Computed values

rock-salt ScBi (Fm-3m) was studied in PBE (remark: doubtful: it includes the strain energy of another functional's geometry), where its formation energy equals -0.68 eV/atom.

CSi2 (No. 156) was studied in LDA (remark: doubtful: it includes the strain energy of another functional's geometry), where its formation energy equals 0.15 eV/atom.

Sn2PdAu (No. 164) was studied in r2SCAN+SOC (remark: doubtful: it includes the strain energy of another functional's geometry), where its formation energy equals -0.32 eV/atom.

A 2D form of Nb2PdSe3S3 was studied in PBEsol, where its formation energy equals -0.81 eV/atom.

D023-Ga3Zr was studied in WC (remark: doubtful: it includes the strain energy of another functional's geometry), where its formation energy equals -0.53 eV/atom.

ordered Mg0.5Cd0.5Se (No. 156) was studied in PBE, where its formation energy equals -0.94 eV/atom.

Within MACE-MPA-0 (machine-learned potential), PbSiGe2 (No. 156) is found to have a formation energy of 0.23 eV/atom.

Within SevenNet-l3i5 (machine-learned potential), a sheet of InGaSe2 (Cm) (1 layer) (remark: doubtful: it includes the strain energy of another functional's geometry) is found to have a formation energy of -0.52 eV/atom.

Within PBE, ordered InP0.5Sb0.5 (No. 160) is found to have a formation energy of -0.12 eV/atom.

Within SevenNet-0+D3(BJ) (machine-learned potential), ScIn3O6 (R3) is found to have a formation energy of -2.16 eV/atom.

Within optB86b-vdW, WMo2C3 (No. 155) is found to have a formation energy of -0.23 eV/atom.

ilmenite SnCdO3 (No. 148) was studied in BLYP, where its formation energy equals -1.50 eV/atom.

A 2D form of SnTi3Se8 (No. 164) (1 ML) was studied in PBE+D3(BJ), where its formation energy equals -0.76 eV/atom.

Within PET-OMat-S (machine-learned potential), HfSi2N4 (Pm) is found to have a formation energy of -1.14 eV/atom.

Within r2SCAN+D3(BJ), Ge3Si2C (Imm2) (remark: doubtful: it includes the strain energy of another functional's geometry) is found to have a formation energy of 0.34 eV/atom.

A 2D form of Bi2S3 (No. 166) (1 ML) was studied in r2SCAN+D4 (remark: doubtful: it includes the strain energy of another functional's geometry), where its formation energy equals -0.44 eV/atom.

Within LDA, AlBP2 (No. 44) (remark: doubtful: it includes the strain energy of another functional's geometry) is found to have a formation energy of -0.04 eV/atom.

Within PBEsol, Hf2NbN3 (Immm) is found to have a formation energy of -1.73 eV/atom.

Within PET-MAD-S 1.6 (machine-learned potential), Zr2Ag (No. 139) is found to have a formation energy of -0.10 eV/atom.

Ni2Fe3 (No. 71) was studied in PBEsol, where its formation energy equals 0.02 eV/atom.

Within SevenNet-0 (machine-learned potential), a sheet of WMoTe4 (Pm) (1 layer) (remark: doubtful: it includes the strain energy of another functional's geometry) is found to have a formation energy of -0.28 eV/atom.

ordered W0.5Mo0.5Se2 (No. 51) was studied in rVV10, where its formation energy equals -0.52 eV/atom.

Within PBEsol, CuCo (No. 187) is found to have a formation energy of 0.16 eV/atom.

Y4MgZnSe8 (F-43m) was studied in r2SCAN (remark: doubtful: it includes the strain energy of another functional's geometry), where its formation energy equals -1.89 eV/atom.